Calculated properties

With PBEsol on HSE06 geometries, we obtain for the H_i–Be_B complex in c-boron nitride (-1 charge state, S = 1/2, near-C3v symmetry) (remark: this charge is never the stable one) a total boron spin population of 0.20 electrons, a total beryllium spin population of 0.01 electrons, a total hydrogen spin population of 0.41 electrons and a total nitrogen spin population of 0.38 electrons.
With PBEsol on HSE06 geometries, we obtain for the Li_Mg–B_Mg complex in B1 magnesia (q = +1, S = 1/2, approximate Cs symmetry) (remark: HSE06, which gave the structure, may spread the hole too far) a total boron spin population of 0.00 electrons, a total lithium spin population of 0.00 electrons, a total magnesium spin population of -0.01 electrons and a total oxygen spin population of 1.01 electrons.